According to transition-state theory on r2SCAN+rVV10, the reaction O-AlMe(OiPr)* + NH3 → O-AlMe(NH2)* + iPrOH (co-reactant's ligand exchange; following O-H* + AlMe2(OiPr) → O-AlMe(OiPr)* + CH4; the grafted Al is bonded to one O and one OH of the surface) on low-cristobalite SiO2(101) carrying 4.9 single (Q³) SiOH groups per 100 Å² (lateral cell size 1.63 nm²) (remark: this method missed its lab check on barriers) has a log10 of the rate constant of crossing the barrier in s⁻¹ (from the adsorbed state, 400 °C) of 8.0.